Simulation summary

compound & symmetry & method & largest spin moment within a sphere [μB] \\
\hline
monoclinic Co₂NiSe₄ & C2/m & r2SCAN meta-GGA & 0.93 \\